Formula, Functional, Remark, Highest zone-center phonon [cm⁻¹]
low-temperature La2WO6, r2SCAN, without LO-TO splitting, 872